Calculated properties

When a pair of neutral Mg and Mo atoms in vacuum (CM-frame energies, classical scattering off the repulsive wall of the lowest electronic state found) is calculated with scalar-relativistic LDA (remark: not checked against measurements), the momentum-transfer cross section (at 100 eV) is 3.62 Å², the momentum-transfer cross section (at 300 eV) is 2.06 Å², the momentum-transfer cross section (at 1000 eV) is 1.00 Å² and the momentum-transfer cross section (at 3000 eV) is 0.473 Å².

When a pair of neutral Se and Cd atoms in vacuum (CM-frame energies, classical scattering off the repulsive wall of the lowest electronic state found) is calculated with scalar-relativistic LDA (remark: not checked against measurements), the momentum-transfer cross section (at 100 eV) is 4.52 Å², the momentum-transfer cross section (at 300 eV) is 2.94 Å², the momentum-transfer cross section (at 1000 eV) is 1.66 Å² and the momentum-transfer cross section (at 3000 eV) is 0.867 Å².

We ran scalar-relativistic LDA on a pair of neutral Co and Ir atoms in vacuum (CM-frame energies, classical scattering off the repulsive wall of the lowest electronic state found) (remark: not checked against measurements) and found that its momentum-transfer cross section (at 100 eV) is 3.98 Å², its momentum-transfer cross section (at 300 eV) is 2.66 Å², its momentum-transfer cross section (at 1000 eV) is 1.57 Å² and its momentum-transfer cross section (at 3000 eV) is 0.887 Å².

We ran scalar-relativistic PBE0 on a pair of neutral Cr and Bi atoms in vacuum (CM-frame energies, classical scattering off the repulsive wall of the lowest electronic state found) (remark: not checked against measurements) and found that its momentum-transfer cross section (at 100 eV) is 5.01 Å², its momentum-transfer cross section (at 300 eV) is 3.09 Å², its momentum-transfer cross section (at 1000 eV) is 1.67 Å² and its momentum-transfer cross section (at 3000 eV) is 0.902 Å².

We ran scalar-relativistic PBE0 on a pair of neutral Ta and Os atoms in vacuum (CM-frame energies, classical scattering off the repulsive wall of the lowest electronic state found) (remark: not checked against measurements) and found that its momentum-transfer cross section (at 100 eV) is 4.96 Å², its momentum-transfer cross section (at 300 eV) is 3.46 Å², its momentum-transfer cross section (at 1000 eV) is 2.13 Å² and its momentum-transfer cross section (at 3000 eV) is 1.27 Å².

When a pair of neutral Li and Cl atoms in vacuum (CM-frame energies, classical scattering off the repulsive wall of the lowest electronic state found) is calculated with scalar-relativistic PBE0 (remark: not checked against measurements), the momentum-transfer cross section (at 100 eV) is 1.49 Å², the momentum-transfer cross section (at 300 eV) is 0.693 Å², the momentum-transfer cross section (at 1000 eV) is 0.260 Å² and the momentum-transfer cross section (at 3000 eV) is 0.0815 Å².

We ran scalar-relativistic MP2 on a pair of neutral He and Se atoms in vacuum (CM-frame energies, classical scattering off the repulsive wall of the lowest electronic state found) (remark: not checked against measurements) and found that its momentum-transfer cross section (at 100 eV) is 1.36 Å², its momentum-transfer cross section (at 300 eV) is 0.676 Å², its momentum-transfer cross section (at 1000 eV) is 0.253 Å² and its momentum-transfer cross section (at 3000 eV) is 0.0912 Å².

We ran scalar-relativistic r2SCAN on a pair of neutral O and La atoms in vacuum (CM-frame energies, classical scattering off the repulsive wall of the lowest electronic state found) (remark: not checked against measurements; the basis may hold a barely bound electron too tightly) and found that its momentum-transfer cross section (at 3000 eV) is 0.430 Å².